Calculated properties

compound; system; functional; remark; ¹⁷O QCC (C_Q) [MHz]; quadrupolar asymmetry
amorphous InGaZnO4 (cooled at 270 K/ps); O atom (bonded to 1 In and 3 Zn at 1.89 to 2.11 Å), defect-free, quenched sample 7; r²SCAN; "such values missed their lab check; a learned potential made the glass"; -2.11; 0.54